Simulation summary

compound & space group & case & functional & remark & result \\
\hline
V$_{2}$AlC (vanadium aluminum carbide) & P6$_{3}$/mmc, no. 194 & vacancy-assisted niobium migration, substituting for Al, as a complex with a vacant Al site & r2SCAN meta-GGA & this method missed its lab check; diffusion in real samples may be far faster & E$_{a}$ for diffusion, equilibrium c$_{v}$, vs. bulk Al 4.19 eV \\
ScAl & Pm$\bar{3}$m, no. 221 & vacancy-assisted tantalum migration, Sc-site species + V_Sc pair, chemical-potential range cut off by elemental precipitation or spontaneous vacancies, stability against other compounds not imposed & PBEsol on r2SCAN geometries & the same calculation in r2SCAN missed its lab check; diffusion in real samples may be far faster & activation energy of diffusion with equilibrium vacancies, Sc-rich 2.91 eV; activation energy of diffusion with equilibrium vacancies, Al-rich 1.98 eV \\
NbAl$_{3}$ (niobium trialuminide) & I4/mmm, no. 139 & vacancy-assisted silver migration, Al-site species + V_Al pair, chemical-potential range cut off by elemental precipitation or spontaneous vacancies, stability against other compounds not imposed & RPBE on r2SCAN geometries & the same calculation in r2SCAN missed its lab check; diffusion in real samples may be far faster & activation energy of diffusion with equilibrium vacancies, Nb-rich 3.00 eV; activation energy of diffusion with equilibrium vacancies, Al-rich 3.56 eV \\
MoP (molybdenum phosphide) & P$\bar{6}$m2, no. 187 & vacancy-assisted potassium migration, Mo-site species + V_Mo pair, chemical-potential range cut off by elemental precipitation or spontaneous vacancies, stability against other compounds not imposed & RPBE on r2SCAN geometries & the same calculation in r2SCAN missed its lab check; a structure wasn't relaxed in its final electronic state; an upper bound; diffusion in real samples may be far faster & activation energy of diffusion with equilibrium vacancies, Mo-rich 5.36 eV; activation energy of diffusion with equilibrium vacancies, P-rich 4.10 eV \\
RuSi & Pm-3m & Ag migration by the vacancy mechanism, on Ru's site, paired with a vacancy of Ru, rich limits set by the pure elements or spontaneous vacancies, ignoring other compounds & RPBE on r2SCAN geometries & the same calculation in r2SCAN missed its lab check; may not be converged with the cell's size; an upper bound; diffusion in real samples may be far faster & activation energy of diffusion with equilibrium vacancies, Ru-rich 4.19 eV; activation energy of diffusion with equilibrium vacancies, Si-rich 3.72 eV \\
AuAl$_{2}$ (purple gold) & Fm$\bar{3}$m, no. 225 & vacancy-assisted niobium migration, Al-site species + V_Al pair, chemical-potential range cut off by elemental precipitation or spontaneous vacancies, stability against other compounds not imposed & r2SCAN meta-GGA & this method missed its lab check; diffusion in real samples may be far faster & activation energy of diffusion with equilibrium vacancies, Au-rich 2.22 eV; activation energy of diffusion with equilibrium vacancies, Al-rich 2.95 eV \\
V$_{2}$N (divanadium nitride) & P$\bar{3}$1m, no. 162 & vacancy-assisted cadmium migration, at a V lattice site with a paired V vacancy, rich limits bounded by the pure elements or by spontaneously forming vacancies, no competing compounds included & PBEsol on r2SCAN geometries & the same calculation in r2SCAN missed its lab check; diffusion in real samples may be far faster & activation energy of diffusion with equilibrium vacancies, V-rich 5.39 eV; activation energy of diffusion with equilibrium vacancies, N-rich 3.70 eV \\
Os (osmium) & P6$_{3}$/mmc, no. 194 & vacancy-assisted manganese migration, substituting for Os, as a complex with a vacant Os site & optB86b-vdW on r2SCAN geometries & the same calculation in r2SCAN missed its lab check on differences between solutes & Q with thermal equilibrium vacancies 6.17 eV; Q at fixed vacancy concentration 2.87 eV \\
TiN (titanium mononitride) & Fm$\bar{3}$m, no. 225 & vacancy-assisted osmium migration, N-site species + V_N pair, chemical-potential range cut off by elemental precipitation or spontaneous vacancies, stability against other compounds not imposed & r2SCAN meta-GGA & this method missed its lab check; diffusion in real samples may be far faster & activation energy of diffusion with equilibrium vacancies, Ti-rich 2.44 eV; activation energy of diffusion with equilibrium vacancies, N-rich 4.66 eV \\
CuAl2 & I4/mcm & Y migration by the vacancy mechanism, on Al's site, paired with a vacancy of Al, rich limits set by the pure elements or spontaneous vacancies, ignoring other compounds & r2SCAN meta-GGA & this method missed its lab check; an upper bound; diffusion in real samples may be far faster & activation energy of diffusion with equilibrium vacancies, Cu-rich 1.69 eV; activation energy of diffusion with equilibrium vacancies, Al-rich 1.93 eV \\
Ti$_{3}$SiC$_{2}$ (titanium silicocarbide) & P6$_{3}$/mmc, no. 194 & vacancy-assisted lanthanum migration, substituting for Si, as a complex with a vacant Si site & PBEsol on r2SCAN geometries & the same calculation in r2SCAN missed its lab check; diffusion in real samples may be far faster & E$_{a}$ for diffusion, equilibrium c$_{v}$, vs. bulk Si 3.20 eV \\
PtAl$_{2}$ (platinum dialuminide) & Fm$\bar{3}$m, no. 225 & aluminum diffusion via vacancies, self-diffusion, chemical potentials bounded by the elemental phases or spontaneous vacancy formation, competing compounds not considered & r2SCAN meta-GGA & this method missed its lab check; diffusion in real samples may be far faster & activation energy of diffusion with equilibrium vacancies, Pt-rich 2.06 eV; activation energy of diffusion with equilibrium vacancies, Al-rich 3.51 eV \\
Ni$_{3}$Si (trinickel silicide) & Pm$\bar{3}$m, no. 221 & vacancy-assisted calcium migration, Ni-site species + V_Ni pair, chemical-potential range cut off by elemental precipitation or spontaneous vacancies, stability against other compounds not imposed & r2SCAN meta-GGA & this method missed its lab check; diffusion in real samples may be far faster & activation energy of diffusion with equilibrium vacancies, Ni-rich 2.25 eV; activation energy of diffusion with equilibrium vacancies, Si-rich 1.67 eV \\
Ti$_{2}$AlC & P6$_{3}$/mmc, no. 194 & vacancy-assisted chromium migration, substituting for Al, as a complex with a vacant Al site & PBEsol on r2SCAN geometries & the same calculation in r2SCAN missed its lab check; diffusion in real samples may be far faster & E$_{a}$ for diffusion, equilibrium c$_{v}$, vs. bulk Al 3.78 eV \\
RuAl (ruthenium aluminide) & Pm$\bar{3}$m, no. 221 & vacancy-assisted vanadium migration, Al-site species + V_Al pair, chemical-potential range cut off by elemental precipitation or spontaneous vacancies, stability against other compounds not imposed & PBEsol on r2SCAN geometries & the same calculation in r2SCAN missed its lab check; a lower, disordered structure isn't counted; a lower path may be missing; the vacancy wasn't relaxed in its final electronic state; diffusion in real samples may be far faster & activation energy of diffusion with equilibrium vacancies, Ru-rich 6.15 eV; activation energy of diffusion with equilibrium vacancies, Al-rich 7.40 eV \\
ZrB2 & P6/mmm & K migration by the vacancy mechanism, on Zr's site, paired with a vacancy of Zr, rich limits set by the pure elements or spontaneous vacancies, ignoring other compounds & PBEsol on r2SCAN geometries & the same calculation in r2SCAN missed its lab check; may not be converged with the cell's size; diffusion in real samples may be far faster & activation energy of diffusion with equilibrium vacancies, Zr-rich 11.09 eV; activation energy of diffusion with equilibrium vacancies, B-rich 7.85 eV \\
MoN (molybdenum mononitride) & Pnma, no. 62 & vacancy-assisted zinc migration, replacing molybdenum, paired with a molybdenum vacancy, axes b < c < a, rich limits from the pure elements or spontaneous vacancy formation, competing compounds not considered & PBEsol on r2SCAN geometries & the same calculation in r2SCAN missed its lab check; the perfect host can distort, which makes this less sure; a structure wasn't relaxed in its final electronic state; diffusion in real samples may be far faster & activation energy of diffusion with equilibrium vacancies, Mo-rich 4.16 eV; activation energy of diffusion with equilibrium vacancies, N-rich 3.09 eV \\
IrSi (iridium monosilicide) & Pnma, no. 62 & silicon diffusion via vacancies, self-diffusion, cell setting with b < a < c, chemical potentials bounded by the elemental phases or spontaneous vacancy formation, competing compounds not considered & PBEsol on r2SCAN geometries & the same calculation in r2SCAN missed its lab check; diffusion in real samples may be far faster & activation energy of diffusion with equilibrium vacancies, Ir-rich 3.33 eV; activation energy of diffusion with equilibrium vacancies, Si-rich 4.79 eV \\
Ti2AlN & P63/mmc & Li migration by the vacancy mechanism, on Al's site, paired with a vacancy of Al & PBEsol on r2SCAN geometries & the same calculation in r2SCAN missed its lab check; diffusion in real samples may be far faster & E$_{a}$ for diffusion, equilibrium c$_{v}$, vs. bulk Al 4.04 eV \\
Nb4N3 & I4/mmm & Sn migration by the vacancy mechanism, on Nb's site, paired with a vacancy of Nb, rich limits set by the pure elements or spontaneous vacancies, ignoring other compounds & r2SCAN meta-GGA & this method missed its lab check; diffusion in real samples may be far faster & activation energy of diffusion with equilibrium vacancies, Nb-rich 4.67 eV; activation energy of diffusion with equilibrium vacancies, N-rich 3.04 eV \\
RuTi & Pm$\bar{3}$m, no. 221 & vacancy-assisted lithium migration, Ru-site species + V_Ru pair, chemical-potential range cut off by elemental precipitation or spontaneous vacancies, stability against other compounds not imposed & r2SCAN meta-GGA & this method missed its lab check; an upper bound; diffusion in real samples may be far faster & activation energy of diffusion with equilibrium vacancies, Ru-rich 7.08 eV; activation energy of diffusion with equilibrium vacancies, Ti-rich 5.38 eV \\
Pd$_{2}$Si (palladium silicide) & P$\bar{6}$2m, no. 189 & palladium diffusion via vacancies, self-diffusion, chemical potentials bounded by the elemental phases or spontaneous vacancy formation, competing compounds not considered & r2SCAN meta-GGA & this method missed its lab check; diffusion in real samples may be far faster & activation energy of diffusion with equilibrium vacancies, Pd-rich 2.47 eV; activation energy of diffusion with equilibrium vacancies, Si-rich 1.44 eV \\
NiSi & Pnma & Sc migration by the vacancy mechanism, on Ni's site, paired with a vacancy of Ni, axes b < a < c, rich limits set by the pure elements or spontaneous vacancies, ignoring other compounds & RPBE on r2SCAN geometries & the same calculation in r2SCAN missed its lab check; an upper bound; diffusion in real samples may be far faster & activation energy of diffusion with equilibrium vacancies, Ni-rich 3.19 eV; activation energy of diffusion with equilibrium vacancies, Si-rich 2.26 eV \\
NbN (niobium mononitride) & P$\bar{6}$m2, no. 187 & vacancy-assisted zirconium migration, Nb-site species + V_Nb pair, chemical-potential range cut off by elemental precipitation or spontaneous vacancies, stability against other compounds not imposed & PBEsol on r2SCAN geometries & the same calculation in r2SCAN missed its lab check; diffusion in real samples may be far faster & activation energy of diffusion with equilibrium vacancies, Nb-rich 6.48 eV; activation energy of diffusion with equilibrium vacancies, N-rich 3.82 eV \\
HfC & Fm-3m & Ge migration by the vacancy mechanism, on Hf's site, paired with a vacancy of Hf, rich limits set by the pure elements or spontaneous vacancies, ignoring other compounds & r2SCAN meta-GGA & this method missed its lab check; diffusion in real samples may be far faster & activation energy of diffusion with equilibrium vacancies, Hf-rich 11.32 eV; activation energy of diffusion with equilibrium vacancies, C-rich 9.87 eV \\
Ti$_{5}$Si$_{3}$ (pentatitanium trisilicide) & P6$_{3}$/mcm, no. 193 & vacancy-assisted iridium migration, Ti-site species + V_Ti pair, chemical-potential range cut off by elemental precipitation or spontaneous vacancies, stability against other compounds not imposed & r2SCAN meta-GGA & this method missed its lab check; diffusion in real samples may be far faster & activation energy of diffusion with equilibrium vacancies, Ti-rich 5.57 eV; activation energy of diffusion with equilibrium vacancies, Si-rich 4.27 eV \\
Ru2Al3 & I4/mmm & Cu migration by the vacancy mechanism, on Al's site, paired with a vacancy of Al, rich limits set by the pure elements or spontaneous vacancies, ignoring other compounds & RPBE on r2SCAN geometries & the same calculation in r2SCAN missed its lab check; an upper bound; diffusion in real samples may be far faster & activation energy of diffusion with equilibrium vacancies, Ru-rich 2.55 eV; activation energy of diffusion with equilibrium vacancies, Al-rich 3.67 eV \\
Ni2Si & Pnma & Bi migration by the vacancy mechanism, starting from Bi on Ni's site and a vacancy of Ni, whose lowest pair has Bi moved to Si's site, axes b < a < c, rich limits set by the pure elements or spontaneous vacancies, ignoring other compounds & PBEsol on r2SCAN geometries & the same calculation in r2SCAN missed its lab check; an upper bound; diffusion in real samples may be far faster & activation energy of diffusion with equilibrium vacancies, Ni-rich 2.00 eV; activation energy of diffusion with equilibrium vacancies, Si-rich 1.06 eV \\
TiSi (titanium monosilicide) & Pnma, no. 62 & vacancy-assisted tantalum migration, replacing titanium, paired with a titanium vacancy, axes b < c < a, rich limits from the pure elements or spontaneous vacancy formation, competing compounds not considered & PBEsol on r2SCAN geometries & the same calculation in r2SCAN missed its lab check; diffusion in real samples may be far faster & activation energy of diffusion with equilibrium vacancies, Ti-rich 7.34 eV; activation energy of diffusion with equilibrium vacancies, Si-rich 5.63 eV \\
Re (rhenium) & P6$_{3}$/mmc, no. 194 & vacancy-assisted bismuth migration, substituting for Re, as a complex with a vacant Re site & r2SCAN meta-GGA & this method missed its lab check on differences between solutes & Q with thermal equilibrium vacancies 4.48 eV; Q at fixed vacancy concentration 1.23 eV \\
NiAl (nickel monoaluminide) & Pm$\bar{3}$m, no. 221 & vacancy-assisted potassium migration, Ni-site species + V_Ni pair, chemical-potential range cut off by elemental precipitation or spontaneous vacancies, stability against other compounds not imposed & RPBE on r2SCAN geometries & the same calculation in r2SCAN missed its lab check; may not be converged with the cell's size; an upper bound; diffusion in real samples may be far faster & activation energy of diffusion with equilibrium vacancies, Ni-rich 3.24 eV; activation energy of diffusion with equilibrium vacancies, Al-rich 2.20 eV \\
Mo$_{3}$Al & Pm$\bar{3}$n, no. 223 & vacancy-assisted palladium migration, Mo-site species + V_Mo pair, chemical-potential range cut off by elemental precipitation or spontaneous vacancies, stability against other compounds not imposed & RPBE on r2SCAN geometries & the same calculation in r2SCAN missed its lab check; an upper bound; diffusion in real samples may be far faster & activation energy of diffusion with equilibrium vacancies, Mo-rich 5.30 eV; activation energy of diffusion with equilibrium vacancies, Al-rich 5.00 eV \\